Relaxed structures from a DFT study of S on Si's site at the intrinsic stacking fault on (111) in SiC (F-43m)

They can include metastable forms, forms that only their symmetry keeps from distorting, and reference structures, such as a clean host or a free molecule. Many lattices were held, and may come from another functional. Learned potentials proposed many of the starting structures, and made any amorphous part.

A periodic cell with the fault and a point defect at one site (132 C, 1 S and 131 Si atoms), relaxed in r2SCAN:
264
Lattice="9.2362 -5.3325 0 0 10.6651 0 0 0 27.6685" pbc="T T T"
C 7.708 -2.672 1.879
C 4.608 -2.65 1.878
C 6.161 -0.005 1.88
C 3.07 0.068 1.903
C 1.594 2.625 1.903
C 4.558 2.632 1.909
C 7.679 2.659 1.879
C 0.01 5.315 1.878
C 3.076 5.338 1.88
C 6.143 5.321 1.879
C 9.224 5.326 1.878
C 1.54 8.012 1.879
Si 6.155 -3.554 2.512
Si 9.215 -3.586 2.525
Si 4.647 -0.888 2.527
Si 7.706 -0.897 2.514
Si 6.174 1.749 2.529
S 3.078 1.777 2.505
Si 7.684 4.436 2.513
Si 1.555 4.468 2.527
Si 4.602 4.473 2.528
Si -0.001 7.107 2.512
Si 3.075 7.122 2.513
Si 1.502 9.774 2.525
C 3.084 1.78 4.315
C 6.159 -3.554 4.392
C 9.235 -3.555 4.393
C 4.621 -0.89 4.393
C 7.701 -0.889 4.393
C 6.164 1.778 4.395
C 1.54 4.446 4.394
C 4.622 4.448 4.395
C 7.696 4.443 4.392
C 0.002 7.11 4.392
C 3.08 7.113 4.393
C 1.539 9.775 4.393
Si 3.081 -1.779 5.025
Si 6.167 -1.78 5.025
Si 1.511 0.872 5.011
Si 4.654 0.872 5.014
Si 7.707 0.886 5.026
Si 0 3.557 5.025
Si 3.082 3.594 5.015
Si 6.163 3.558 5.026
Si 9.231 3.552 5.025
Si 1.542 6.23 5.026
Si 4.621 6.231 5.026
Si 7.692 6.218 5.025
C 7.702 -4.441 6.904
C 3.083 -1.775 6.904
C 6.162 -1.775 6.904
C 1.557 0.898 6.885
C 4.614 0.897 6.889
C 7.702 0.892 6.905
C 3.084 3.547 6.889
C 0.005 3.557 6.904
C 6.163 3.558 6.904
C 1.544 6.223 6.905
C 4.624 6.224 6.905
C 0.006 8.89 6.904
Si 4.623 -2.664 7.534
Si 7.701 -2.664 7.534
Si 0.006 0.003 7.525
Si 3.085 0.001 7.528
Si 6.164 0.002 7.528
Si 1.543 2.671 7.529
Si 4.626 2.67 7.529
Si 7.703 2.669 7.534
Si 0.005 5.335 7.535
Si 3.084 5.336 7.528
Si 6.163 5.336 7.534
Si 1.544 8.001 7.534
C 4.624 -2.664 9.417
C 7.703 -2.663 9.417
C 0.01 0.005 9.41
C 3.085 0.004 9.412
C 6.16 0.005 9.412
C 1.546 2.669 9.412
C 4.623 2.669 9.412
C 7.703 2.67 9.417
C 0.006 5.335 9.417
C 3.085 5.332 9.412
C 6.164 5.336 9.417
C 1.546 8.001 9.417
Si 6.163 -3.552 10.044
Si 1.546 -0.886 10.042
Si 4.623 -0.886 10.042
Si 7.702 -0.885 10.043
Si 0.006 1.781 10.042
Si 3.085 1.78 10.041
Si 6.163 1.781 10.042
Si 1.545 4.446 10.042
Si 4.625 4.446 10.043
Si 7.704 4.448 10.042
Si 0.006 7.113 10.044
Si 3.085 7.111 10.043
C 6.163 -3.553 11.93
C 1.545 -0.886 11.928
C 4.623 -0.886 11.928
C 7.701 -0.886 11.929
C 0.006 1.78 11.928
C 3.084 1.78 11.928
C 6.162 1.78 11.928
C 1.545 4.446 11.928
C 4.623 4.446 11.928
C 7.704 4.447 11.928
C 0.005 7.112 11.93
C 3.084 7.111 11.929
Si 7.702 -4.441 12.561
Si 3.084 -1.776 12.56
Si 6.162 -1.775 12.561
Si 1.545 0.891 12.561
Si 4.623 0.891 12.561
Si 7.701 0.891 12.561
Si 0.005 3.557 12.56
Si 3.084 3.557 12.561
Si 6.163 3.558 12.56
Si 1.544 6.223 12.561
Si 4.623 6.223 12.561
Si 0.005 8.89 12.561
C 7.7 -4.442 14.453
C 3.082 -1.777 14.452
C 6.161 -1.776 14.453
C 1.543 0.89 14.452
C 4.622 0.89 14.452
C 7.7 0.89 14.453
C 0.003 3.556 14.452
C 3.082 3.556 14.453
C 6.161 3.557 14.452
C 1.543 6.222 14.453
C 4.621 6.222 14.453
C 0.004 8.889 14.453
Si 6.16 -3.554 15.084
Si 1.542 -0.888 15.084
Si 4.621 -0.888 15.083
Si 7.7 -0.888 15.084
Si 0.003 1.778 15.083
Si 3.082 1.778 15.084
Si 6.161 1.779 15.083
Si 1.542 4.445 15.084
Si 4.621 4.445 15.083
Si 7.7 4.445 15.084
Si 0.003 7.111 15.084
Si 3.082 7.111 15.084
C 6.158 -3.555 16.976
C 1.54 -0.889 16.976
C 4.619 -0.889 16.976
C 7.698 -0.889 16.976
C 0.001 1.777 16.976
C 3.08 1.777 16.977
C 6.158 1.777 16.976
C 1.54 4.443 16.976
C 4.619 4.443 16.976
C 7.698 4.444 16.976
C 0.001 7.11 16.976
C 3.08 7.11 16.976
Si 7.697 -4.444 17.603
Si 3.079 -1.778 17.603
Si 6.158 -1.778 17.603
Si 1.54 0.888 17.603
Si 4.619 0.888 17.603
Si 7.697 0.888 17.603
Si 0 3.554 17.603
Si 3.079 3.555 17.603
Si 6.158 3.555 17.603
Si 1.54 6.221 17.603
Si 4.619 6.221 17.603
Si 0.001 8.887 17.603
C 6.155 -1.779 19.49
C 9.234 -1.779 19.49
C 1.537 0.887 19.49
C 4.616 0.887 19.49
C 7.694 0.887 19.49
C 3.076 3.554 19.49
C 6.155 3.553 19.49
C 9.234 3.553 19.49
C 1.537 6.219 19.49
C 4.616 6.219 19.49
C 7.695 6.22 19.49
C 3.077 8.886 19.49
Si 7.694 -2.668 20.117
Si 3.076 -0.002 20.118
Si 6.155 -0.002 20.118
Si 9.233 -0.002 20.117
Si 1.537 2.665 20.118
Si 4.616 2.665 20.118
Si 7.694 2.665 20.118
Si 3.076 5.331 20.118
Si 6.155 5.331 20.118
Si 9.233 5.331 20.118
Si 1.537 7.997 20.117
Si 4.616 7.997 20.118
C 7.692 -2.669 22.006
C 3.074 -0.003 22.006
C 6.154 -0.003 22.008
C 9.232 -0.003 22.006
C 1.535 2.664 22.006
C 4.614 2.664 22.007
C 7.693 2.664 22.007
C 3.074 5.331 22.008
C 6.153 5.33 22.007
C 9.231 5.329 22.008
C 1.535 7.996 22.006
C 4.614 7.996 22.006
Si 9.231 -3.558 22.631
Si 4.614 -0.892 22.631
Si 7.694 -0.893 22.634
Si 3.074 1.775 22.629
Si 6.154 1.775 22.632
Si 9.232 1.775 22.632
Si 1.535 4.442 22.632
Si 4.614 4.442 22.632
Si 7.691 4.44 22.634
Si 3.074 7.109 22.634
Si 6.153 7.107 22.632
Si 1.534 9.773 22.632
C 9.229 -3.559 24.522
C 4.613 -0.893 24.522
C 7.694 -0.895 24.525
C 3.072 1.774 24.52
C 6.153 1.773 24.523
C 9.23 1.773 24.521
C 1.534 4.441 24.522
C 4.612 4.442 24.523
C 7.687 4.438 24.527
C 3.073 7.111 24.525
C 6.151 7.107 24.521
C 1.532 9.772 24.522
Si 6.154 -1.782 25.146
Si 9.235 -1.783 25.148
Si 1.531 0.884 25.136
Si 4.614 0.884 25.137
Si 7.694 0.884 25.147
Si 6.147 3.549 25.15
Si 9.228 3.55 25.147
Si 3.073 3.553 25.137
Si 1.534 6.22 25.147
Si 4.612 6.221 25.147
Si 7.688 6.217 25.147
Si 3.073 8.889 25.148
C 6.156 -1.781 27.036
C 1.53 0.883 27.031
C 4.615 0.885 27.034
C 7.695 0.882 27.037
C 3.074 3.554 27.034
C 9.227 3.551 27.036
C 1.536 6.222 27.037
C 4.611 6.223 27.037
C 7.688 6.215 27.036
C 3.074 -1.77 27.05
C 0.004 3.546 27.05
C 6.142 3.546 27.054
Si 3.072 0.014 27.628
Si 1.548 2.653 27.628
Si 4.598 2.655 27.633
Si 4.617 -2.664 27.66
Si 7.694 -2.674 27.661
Si 6.161 -0.007 27.659
Si 7.691 2.658 27.662
Si 0.001 5.33 27.66
Si 3.074 5.339 27.658
Si 6.147 5.332 27.662
Si 9.223 5.325 27.657
Si 1.531 8 27.661

A periodic cell with the fault and a point defect at one site (132 C, 1 S and 131 Si atoms), relaxed in r2SCAN:
264
Lattice="9.2362 -5.3325 0 0 10.6651 0 0 0 27.6685" pbc="T T T"
Si 7.712 -2.642 0.014
Si 3.096 -0.029 0.015
Si 6.157 -0.003 -0.001
Si 9.233 0.012 0.001
Si 1.523 2.695 0.015
Si 4.605 2.658 0
Si 7.66 2.664 0.012
Si 3.076 5.334 -0.001
Si 6.137 5.302 0.012
Si 1.569 8 0.015
Si 4.627 7.99 0
C 0.005 0.003 1.801
C 4.622 -2.667 1.88
C 7.698 -2.664 1.88
C 3.085 0.001 1.881
C 6.16 0 1.878
C 1.543 2.671 1.882
C 4.618 2.666 1.879
C 7.697 2.665 1.879
C 0.002 5.336 1.88
C 3.08 5.334 1.878
C 6.157 5.333 1.879
C 1.542 7.998 1.881
Si 6.157 -3.552 2.513
Si 1.575 -0.906 2.502
Si 4.628 -0.891 2.514
Si 7.7 -0.88 2.513
Si 0.004 1.817 2.502
Si 3.085 1.781 2.513
Si 6.153 1.774 2.512
Si 4.613 4.441 2.512
Si 7.669 4.427 2.498
Si 1.542 4.454 2.514
Si 0.002 7.108 2.513
Si 3.088 7.107 2.513
C 6.163 -3.552 4.391
C 1.536 -0.88 4.375
C 4.624 -0.885 4.392
C 7.702 -0.887 4.391
C 0.006 1.769 4.376
C 3.084 1.78 4.391
C 6.164 1.78 4.391
C 1.545 4.446 4.392
C 4.624 4.447 4.391
C 7.714 4.453 4.372
C 0.005 7.113 4.391
C 3.083 7.113 4.391
Si 7.701 -4.439 5.016
Si 3.085 -1.775 5.015
Si 6.163 -1.774 5.022
Si 1.547 0.893 5.017
Si 4.624 0.892 5.022
Si 7.702 0.891 5.022
Si 0.006 3.558 5.015
Si 3.085 3.559 5.022
Si 6.164 3.558 5.012
Si 1.545 6.224 5.022
Si 4.623 6.224 5.022
Si 0.006 8.888 5.016
C 7.704 -4.441 6.899
C 3.082 -1.773 6.899
C 6.163 -1.775 6.904
C 1.544 0.891 6.9
C 4.624 0.892 6.904
C 7.703 0.891 6.904
C 0.006 3.555 6.899
C 3.085 3.558 6.904
C 6.168 3.561 6.897
C 1.545 6.224 6.904
C 4.624 6.225 6.904
C 0.006 8.892 6.899
Si 4.623 -2.663 7.53
Si 7.702 -2.664 7.53
Si 0.006 0.003 7.529
Si 3.084 0.004 7.53
Si 6.163 0.003 7.532
Si 1.546 2.669 7.53
Si 4.626 2.67 7.529
Si 7.704 2.669 7.529
Si 0.006 5.334 7.53
Si 3.085 5.336 7.532
Si 6.164 5.337 7.529
Si 1.545 8.002 7.53
C 4.622 -2.663 9.416
C 7.702 -2.664 9.416
C 0.005 0.003 9.415
C 3.084 0.003 9.416
C 6.163 0.003 9.417
C 1.545 2.669 9.416
C 4.625 2.67 9.415
C 7.703 2.669 9.415
C 0.005 5.334 9.416
C 3.084 5.335 9.417
C 6.163 5.336 9.415
C 1.544 8.002 9.416
Si 6.162 -3.552 10.042
Si 1.544 -0.886 10.043
Si 4.623 -0.886 10.043
Si 7.702 -0.887 10.043
Si 0.005 1.78 10.042
Si 3.085 1.781 10.042
Si 6.163 1.78 10.043
Si 1.545 4.446 10.043
Si 4.624 4.447 10.043
Si 7.702 4.447 10.042
Si 0.005 7.112 10.042
Si 3.083 7.113 10.043
C 6.161 -3.553 11.93
C 1.543 -0.887 11.93
C 4.622 -0.887 11.93
C 7.701 -0.887 11.93
C 0.004 1.779 11.93
C 3.083 1.78 11.929
C 6.162 1.78 11.93
C 1.543 4.445 11.93
C 4.622 4.446 11.93
C 7.701 4.446 11.93
C 0.004 7.112 11.93
C 3.082 7.112 11.93
Si 7.7 -4.442 12.561
Si 3.082 -1.776 12.561
Si 6.161 -1.776 12.561
Si 1.543 0.89 12.561
Si 4.622 0.891 12.561
Si 7.7 0.89 12.561
Si 0.004 3.557 12.561
Si 3.082 3.557 12.561
Si 6.161 3.557 12.561
Si 1.543 6.223 12.561
Si 4.621 6.223 12.561
Si 0.003 8.889 12.561
C 7.698 -4.443 14.454
C 3.08 -1.777 14.454
C 6.159 -1.777 14.454
C 1.541 0.889 14.454
C 4.619 0.889 14.454
C 7.698 0.889 14.454
C 0.001 3.555 14.454
C 3.08 3.556 14.454
C 6.159 3.556 14.454
C 1.541 6.222 14.454
C 4.619 6.222 14.454
C 0.001 8.888 14.454
Si 6.158 -3.555 15.084
Si 1.54 -0.888 15.084
Si 4.619 -0.888 15.084
Si 7.698 -0.889 15.084
Si 0.001 1.778 15.084
Si 3.08 1.778 15.084
Si 6.158 1.778 15.084
Si 1.54 4.444 15.084
Si 4.619 4.444 15.084
Si 7.698 4.444 15.084
Si 0.001 7.11 15.084
Si 3.079 7.11 15.084
C 9.235 -3.556 16.977
C 4.617 -0.89 16.977
C 7.695 -0.89 16.977
C 3.077 1.777 16.977
C 6.156 1.776 16.977
C 9.235 1.776 16.977
C 1.538 4.443 16.977
C 4.617 4.443 16.977
C 7.695 4.443 16.977
C 3.077 7.109 16.977
C 6.156 7.109 16.977
C 1.538 9.775 16.977
Si 6.156 -1.779 17.602
Si 9.234 -1.778 17.603
Si 1.538 0.888 17.603
Si 4.616 0.888 17.603
Si 7.695 0.887 17.602
Si 3.077 3.554 17.603
Si 6.155 3.553 17.603
Si 9.234 3.553 17.602
Si 1.537 6.22 17.603
Si 4.616 6.22 17.602
Si 7.695 6.22 17.602
Si 3.077 8.886 17.603
C 6.154 -1.78 19.491
C 9.233 -1.779 19.492
C 1.536 0.887 19.491
C 4.614 0.886 19.491
C 7.693 0.886 19.49
C 3.075 3.553 19.491
C 6.152 3.552 19.492
C 9.232 3.552 19.491
C 1.536 6.219 19.491
C 4.614 6.219 19.49
C 7.693 6.219 19.491
C 3.076 8.885 19.492
Si 7.693 -2.668 20.117
Si 3.076 -0.002 20.117
Si 6.154 -0.003 20.117
Si 9.232 0 20.119
Si 1.536 2.665 20.117
Si 4.612 2.663 20.119
Si 7.692 2.663 20.116
Si 3.075 5.33 20.117
Si 6.152 5.33 20.116
Si 9.232 5.33 20.114
Si 1.536 7.996 20.117
Si 4.616 7.995 20.119
C 7.692 -2.668 22.008
C 3.075 -0.004 22.009
C 6.153 -0.003 22.007
C 9.231 0.001 22.011
C 1.534 2.665 22.009
C 4.609 2.661 22.012
C 7.69 2.663 22.007
C 3.074 5.33 22.006
C 6.151 5.329 22.007
C 9.231 5.33 22.006
C 1.536 7.996 22.008
C 4.617 7.994 22.011
Si 9.231 -3.556 22.623
Si 4.616 -0.893 22.633
Si 7.692 -0.889 22.632
Si 3.069 1.772 22.636
Si 6.15 1.773 22.632
Si 9.231 1.78 22.633
Si 1.534 4.444 22.633
Si 4.61 4.44 22.632
Si 7.69 4.44 22.622
Si 3.076 7.106 22.632
Si 6.157 7.105 22.633
Si 1.536 9.773 22.623
C 9.231 -3.556 24.52
C 4.616 -0.895 24.523
C 7.693 -0.888 24.522
C 3.063 1.769 24.54
C 6.148 1.773 24.522
C 9.231 1.785 24.536
C 1.532 4.445 24.523
C 4.609 4.438 24.522
C 7.688 4.438 24.517
C 3.077 7.107 24.522
C 6.162 7.101 24.536
C 1.536 9.772 24.52
Si 6.159 -1.78 25.146
Si 9.232 -1.772 25.144
Si 1.519 0.877 25.119
Si 4.612 0.88 25.148
Si 7.689 0.89 25.147
Si 6.144 3.548 25.143
Si 3.068 3.554 25.148
Si 9.229 3.569 25.115
Si 1.538 6.224 25.146
Si 4.615 6.214 25.147
Si 7.706 6.208 25.115
Si 3.082 8.881 25.144
C 6.167 -1.795 27.033
C 9.234 -1.772 27.034
C 4.601 0.882 27.034
C 7.698 0.902 27.033
C 3.065 3.543 27.034
C 6.146 3.548 27.032
C 1.529 6.238 27.033
C 4.63 6.216 27.033
C 3.083 8.882 27.034
C 1.48 0.855 27.064
C 9.228 3.623 27.057
C 7.751 6.18 27.057
S -0.001 -0.001 27.66

A periodic cell with the fault and a point defect at one site (132 C, 1 S and 131 Si atoms), relaxed in r2SCAN:
264
Lattice="9.2362 -5.3325 0 0 10.6651 0 0 0 27.6685" pbc="T T T"
Si 3.079 0 -0.002
Si 1.54 2.665 -0.002
Si 4.618 2.665 -0.002
C 4.619 -2.667 1.882
C 7.697 -2.667 1.882
C 0 0 1.881
C 3.079 0 1.882
C 6.158 0 1.881
C 1.54 2.666 1.882
C 4.618 2.666 1.882
C 7.698 2.666 1.882
C 0.001 5.332 1.882
C 3.079 5.332 1.881
C 6.158 5.332 1.882
C 1.54 7.998 1.882
Si 6.158 -3.555 2.505
Si 1.54 -0.889 2.505
Si 4.618 -0.889 2.505
Si 7.698 -0.889 2.505
Si 0.001 1.778 2.505
Si 3.079 1.777 2.506
Si 6.158 1.778 2.505
Si 1.539 4.443 2.505
Si 4.619 4.443 2.505
Si 7.697 4.443 2.505
Si 0 7.11 2.505
Si 3.079 7.11 2.505
C 6.158 -3.555 4.391
C 1.54 -0.89 4.389
C 4.618 -0.89 4.389
C 7.697 -0.889 4.39
C 0 1.778 4.389
C 3.079 1.777 4.39
C 6.158 1.778 4.389
C 1.539 4.443 4.389
C 4.619 4.443 4.389
C 7.698 4.444 4.39
C 0.001 7.11 4.391
C 3.079 7.109 4.39
Si 7.699 -4.444 5.013
Si 6.158 -1.777 5.013
Si 1.539 0.888 5.012
Si 4.62 0.888 5.012
Si 7.697 0.889 5.013
Si -0.001 3.555 5.012
Si 3.08 3.556 5.012
Si 6.159 3.555 5.012
Si 1.54 6.22 5.013
Si 4.618 6.22 5.013
Si 0.001 8.888 5.013
Si 3.079 8.886 5.012
C 7.699 -4.443 6.899
C 6.157 -1.777 6.899
C 9.235 -1.777 6.898
C 1.539 0.888 6.896
C 4.62 0.888 6.896
C 7.697 0.889 6.899
C 3.079 3.556 6.896
C 6.161 3.556 6.898
C 1.54 6.22 6.899
C 4.619 6.22 6.899
C 0.002 8.888 6.899
C 3.079 8.885 6.898
Si 7.695 -2.666 7.521
Si 0.001 0 7.52
Si 3.08 -0.001 7.515
Si 6.158 0 7.52
Si 9.235 0.002 7.521
Si 1.54 2.667 7.515
Si 4.619 2.666 7.515
Si 7.701 2.667 7.521
Si 3.079 5.332 7.52
Si 6.161 5.334 7.521
Si 1.539 7.996 7.521
Si 4.62 7.996 7.521
C 7.693 -2.664 9.408
C 0.002 0 9.409
C 3.079 -0.004 9.398
C 6.157 0 9.409
C 9.233 0.002 9.408
C 1.537 2.668 9.398
C 4.622 2.668 9.398
C 7.702 2.668 9.408
C 3.08 5.331 9.409
C 6.162 5.335 9.408
C 1.54 7.994 9.408
C 4.619 7.994 9.408
Si 6.158 -3.555 10.035
Si 9.233 -3.549 10.022
Si 4.615 -0.896 10.021
Si 7.697 -0.888 10.035
Si 3.079 1.777 9.995
Si 6.162 1.783 10.022
Si 1.533 4.444 10.021
Si 4.626 4.444 10.022
Si 7.699 4.444 10.035
Si 0.001 7.11 10.035
Si 3.08 7.108 10.035
Si 1.544 9.77 10.022
C 6.158 -3.555 11.93
C 9.231 -3.549 11.908
C 4.616 -0.897 11.908
C 7.694 -0.887 11.927
C 3.08 1.777 11.88
C 6.164 1.784 11.908
C 1.532 4.445 11.908
C 4.628 4.445 11.908
C 7.701 4.446 11.927
C 0.001 7.11 11.93
C 3.08 7.106 11.927
C 1.543 9.768 11.908
Si 9.235 -1.777 12.546
Si 1.534 0.885 12.48
Si 4.626 0.885 12.481
Si 3.08 3.562 12.481
Si 6.16 3.556 12.546
Si 3.079 8.885 12.546
Si 7.702 -4.443 12.555
Si 6.155 -1.775 12.555
Si 7.693 0.89 12.554
Si 1.542 6.216 12.555
Si 4.618 6.216 12.554
Si 0.005 8.891 12.554
C 9.234 -1.776 14.448
C 1.567 0.904 14.371
C 4.593 0.903 14.371
C 3.08 3.525 14.372
C 6.162 3.557 14.448
C 3.08 8.884 14.448
C 7.716 -4.439 14.452
C 6.145 -1.765 14.452
C 7.68 0.893 14.452
C 1.545 6.203 14.452
C 4.615 6.203 14.452
C 0.014 8.9 14.452
S 3.079 1.777 14.919
Si 6.159 -3.555 15.094
Si 1.558 -0.894 15.101
Si 4.601 -0.894 15.102
Si 7.691 -0.885 15.093
Si 0.006 1.795 15.101
Si 6.154 1.795 15.102
Si 1.527 4.431 15.102
Si 4.632 4.431 15.102
Si 7.704 4.447 15.093
Si 0.001 7.11 15.094
Si 3.08 7.102 15.093
C 6.159 -3.555 16.982
C 1.541 -0.877 16.985
C 4.619 -0.877 16.985
C 7.701 -0.891 16.981
C 0.012 1.772 16.985
C 6.148 1.772 16.985
C 1.55 4.437 16.985
C 4.609 4.437 16.985
C 7.695 4.441 16.981
C 0.001 7.11 16.982
C 3.08 7.113 16.981
C 3.08 1.777 17.346
Si 7.701 -4.446 17.616
Si 3.08 -1.77 17.617
Si 6.159 -1.774 17.616
Si 7.695 0.887 17.616
Si 0.007 3.551 17.617
Si 6.152 3.551 17.617
Si 1.544 6.219 17.616
Si 4.616 6.219 17.616
Si 0.001 8.891 17.616
Si 1.549 0.893 17.678
Si 4.611 0.893 17.678
Si 3.08 3.545 17.678
C 3.079 -1.773 19.499
C 6.163 -1.779 19.5
C 7.701 0.885 19.5
C 0.005 3.552 19.499
C 6.154 3.552 19.499
C 9.232 3.554 19.5
C 1.542 6.225 19.5
C 4.617 6.225 19.5
C 7.695 6.217 19.5
C 1.51 0.871 19.556
C 4.649 0.871 19.556
C 3.079 3.589 19.556
Si 4.62 -2.663 20.129
Si 7.7 -2.67 20.129
Si 3.08 0.003 20.147
Si 1.543 2.664 20.147
Si 4.616 2.664 20.147
Si 7.695 2.663 20.129
Si 0.005 5.331 20.129
Si 6.154 5.331 20.129
Si 1.539 8.002 20.129
Si 6.173 -0.009 20.156
Si 3.079 5.349 20.156
Si 9.223 5.324 20.156
C 4.619 -2.664 22.015
C 7.7 -2.669 22.015
C 3.079 -0.003 22.03
C 6.17 -0.007 22.035
C 1.538 2.667 22.03
C 4.62 2.667 22.03
C 7.695 2.663 22.015
C 0.004 5.331 22.015
C 3.08 5.346 22.035
C 6.155 5.331 22.015
C 9.225 5.325 22.035
C 1.539 8.001 22.015
Si 6.158 -3.556 22.641
Si 9.235 -3.558 22.65
Si 4.622 -0.889 22.65
Si 6.159 1.774 22.65
Si 1.542 4.446 22.65
Si 4.617 4.446 22.65
Si 0.001 7.109 22.641
Si 1.537 9.776 22.65
Si 7.705 -0.893 22.651
Si 3.079 1.777 22.65
Si 7.69 4.439 22.651
Si 3.08 7.118 22.651
C 6.158 -3.556 24.527
C 4.62 -0.89 24.534
C 7.702 -0.892 24.534
C -0.001 1.776 24.533
C 3.079 1.777 24.534
C 6.159 1.776 24.533
C 1.54 4.445 24.534
C 4.618 4.445 24.533
C 7.692 4.44 24.534
C 0 7.109 24.527
C 3.079 7.115 24.534
C 1.539 9.775 24.533
Si 3.079 -1.776 25.159
Si 6.16 -1.779 25.156
Si 1.539 0.888 25.158
Si 4.619 0.888 25.158
Si 7.699 0.887 25.156
Si 0.002 3.553 25.159
Si 3.079 3.555 25.158
Si 6.156 3.553 25.159
Si 9.235 3.554 25.156
Si 1.54 6.223 25.156
Si 4.618 6.222 25.156
Si 7.696 6.219 25.156
C 3.079 -1.777 27.043
C 6.159 -1.778 27.04
C 1.539 0.888 27.042
C 4.619 0.888 27.042
C 7.698 0.888 27.04
C 0.001 3.554 27.043
C 3.079 3.555 27.042
C 6.157 3.554 27.043
C 1.54 6.222 27.04
C 4.619 6.222 27.04
C 7.696 6.22 27.04
C 0 8.887 27.04
Si 4.619 -2.666 27.666
Si 7.697 -2.667 27.666
Si 0 -0.001 27.664
Si 6.158 -0.001 27.664
Si 7.697 2.665 27.666
Si 0.001 5.332 27.666
Si 3.079 5.333 27.664
Si 6.157 5.332 27.666
Si 1.539 7.999 27.666
